Compound & Symmetry & System & Method & Result \\
\hline
In$_2$AlTeSe$_2$ & Cm, No. 8 & - & HSE06+D3 & avg. distance from Al to its 4 NNs 2.611 angstrom \\
GaAl$_3$PAs$_3$ & Pmm2, No. 25 & - & evGW0@r2SCAN & calculated widest band gap in the vicinity of the Fermi level 1.739 eV; calculated electronic gap between occupied and empty levels 1.739 eV \\
HfZrMnFe & F-43m, No. 216 & neutral Zr-on-Mn antisite defect, supercell size: 32 atoms & PBEsol & density of states within about 0.4 eV of the Fermi energy 0.947 states/eV per atom; total magnetic moment per cell 0.000 μ_B; maximum spin magnetic moment on a single atom 0.000 μ_B \\
Pt$_8$PdAl$_2$ & P-1, No. 2 & neutral Pt vacancy (site 4 of 4), supercell size: 33 atoms & r2SCAN+rVV10 & density of states within about 0.4 eV of the Fermi energy 0.666 states/eV per atom \\
RuPt$_5$Pd$_4$ & P4/mmm, No. 123 & (101) facet, thickness t = 10.8 Å & HSE06 & calculated band-gap energy 0.00 eV \\
NiCu$_2$Zn$_3$ & P-3m1, No. 164 & (10-10) facet, thickness t = 10.6 Å & HSE06 & calculated band-gap energy 0.00 eV \\
TaNbWMo$_3$ & P2$_1$/m, No. 11 & - & r²SCAN & unit-cell edge length a 7.158 angstrom; lattice constant b 3.195 angstrom; unit-cell edge length c 9.058 angstrom; density 12.61 g cm⁻³; average nearest-neighbor distance ⟨d$_{NN}$⟩ 2.732 angstrom; lattice angle β of the conventional cell 108.6 deg \\
Zr3GaO & Cmcm & - & HSEsol+SOC & density of states within about 0.4 eV of the Fermi energy 0.413 states/eV per atom \\
Fr$_2$RbLuF$_6$ & Fm-3m, No. 225 & - & PBEsol & cell volume per atom 22.0 A^3/atom \\
Hf$_2$Ni$_4$ZnIn & P-3m1, No. 164 & (10-10) facet, thickness t = 7.2 Å & r²SCAN & calculated band-gap energy 0.00 eV \\
Ca$_2$MgPt$_7$P$_3$ & I-4m2, No. 119 & neutral Mg self-interstitial, supercell size: 26 atoms & r2SCAN+rVV10 & density of states within about 0.4 eV of the Fermi energy 0.287 states/eV per atom \\
Nb$_8$Cu$_3$NiAl$_{12}$ & R-3m, No. 166 & - & r²SCAN & density of states within about 0.4 eV of the Fermi energy 0.387 states/eV per atom; mixing energy relative to Nb$_2$CuAl$_3$ and Nb$_2$NiAl$_3$ in the R-3m structure 0.332 meV atom⁻¹ \\